First-principles data

formula; case; theory; remark; result
decomposition of adsorbed CH2N(CH2)NH2 to adsorbed CH2NCH2 and adsorbed NH2 on the Ir(111) surface; -; rev-vdW-DF2; not checked against measurements; reaction energy for separately adsorbed reactants and products -0.60 eV
amorphous Al2O3 with 7.2 OH per nm²; "reaction O-H* + MoCp2H2 → O-MoH2(C5H5)* + CpH (MoCp2H2 = bis(cyclopentadienyl)dihydridomolybdenum) at a full inhibitor layer of acetic acid (bound by AcOH + OH* → C2H3O2* + H2O; 5.4 per nm²), less one molecule per cell,, 1.11 nm² cell"; rev-vdW-DF2//r2SCAN+rVV10; "not checked against measurements; one patch of a glass that a learned potential made; the reference layer relaxed to a lower form; the separated products may be too high; the slab has a lower form"; reaction energy including product desorption, relative to the separated reactants 1.59 eV
reaction ScCp2Cl* + H* → ScCp2* + HCl* on Al/Sc-terminated Al3Sc(111); -; rev-vdW-DF2; this method puts whole depositions too far uphill; reaction energy for separately adsorbed reactants and products 1.81 eV
reaction MoF5* + Si* → MoF4* + SiF* on Si-terminated hexagonal MoSi2(10-11); -; rev-vdW-DF2; "this method puts whole depositions too far uphill; the surface itself rearranges"; reaction energy for separately adsorbed reactants and products -0.69 eV
hydroxylated hexagonal La2O3(0001), with 10.0 OH per nm²; reaction OH* + EtSH → SEt* + H2O (surface group's replacement), 1.20 nm² cell; ωB97M-V//r2SCAN+rVV10; "not checked against measurements; the product isn't quite the equation's"; "E_rxn (separated products vs. separated reactants) -0.25 eV; ΔE_rxn from the separated reactants to the adsorbed products, prior to desorption -0.76 eV; desorption energy of the gaseous product 0.51 eV"
the reaction Al(CH3CH(CH3)O)(N(CH3)2)* → Al(CH3CH(CH3)O)* + N(CH3)2* on Al-terminated γ-TiAl(110); -; rev-vdW-DF2; this method puts whole depositions too far uphill; reaction energy for separately adsorbed reactants and products 0.58 eV
reaction Ni(cyclo[CCHCHCHCH])* → Ni* + cyclo[CCHCHCHCH]* on Ni-terminated δ-Ni2Si(100) (axes b < a < c); -; rev-vdW-DF2; this method puts whole depositions too far uphill; reaction energy for separately adsorbed reactants and products 0.41 eV
amorphous SiO2 with 4.1 OH per nm², carrying the product of O-H* + Ru(EtCp)(dmpd) → O-Ru(EtCp)* + Hdmpd; reaction Ru(EtCp)* + H2 → RuH(EtCp)* + H* (with that H on an atom that held the fragment), supercell area of 1.45 nm²; rev-vdW-DF2//r2SCAN+rVV10; "not checked against measurements; one patch of a glass that a learned potential made; the precursor's own reaction is doubtful; the product is barely a minimum; the reference surface isn't in its lowest form; the reference surface relaxed to a lower form; the slab has a lower form"; reaction energy to the adsorbed products, relative to the separated reactants 0.50 eV
Si(100)-(2×1):H with one H per dimer atom; reaction BCl3 → BCl2* + Cl*, supercell area of 1.18 nm²; rev-vdW-DF2//r2SCAN+rVV10; not checked against measurements; adsorbed-product state energy with respect to the isolated reactants (with annealing of the surface) -0.17 eV
fluorinated wurtzite ZnO(10-10), with 11.9 F per nm²; ligand transfer F* + Sn(acac)2 → acac* + SnF(acac), which hands acac to a top Zn atom (originally bonded to 4 F and 1 O), 1.34 nm² cell; ωB97M-V//r2SCAN+rVV10; "not checked against measurements; the product has a lower form; the surface is metastable, as it has a lower form"; "reaction energy at infinite separation of both reactants and products -0.45 eV; product desorption energy 1.97 eV"
methyl-terminated OSG (SiCOH) with Me/Si = 1.0 (Si22C22O33H66 cell); reaction Si-O + H2 → Si-H + H-O of one molecule with one Si-O bond, single site chosen for a low-energy transition state: bond length 1.64 Å, Si under attack with 2 O and 2 C neighbors, departing O with 2 Si neighbors and a bond angle of 137°; PBE0-D3(BJ) on r2SCAN+rVV10 geometries; "the same calculation in r2SCAN+rVV10 missed its lab check on reaction energies; the glass is a bond-switching model"; reaction energy ΔE referenced to the isolated molecule and the bare glass, negative if favorable 1.25 eV
reaction Ti(CH3CH(CH3)O)3(CH3C(CH3)O)* → Ti(CH3CH(CH3)O)3* + CH3C(CH3)O* on Al-terminated Al3Ti(110); -; r2SCAN+rVV10//rev-vdW-DF2; this method puts whole depositions too far uphill; reaction energy for separately adsorbed reactants and products 0.67 eV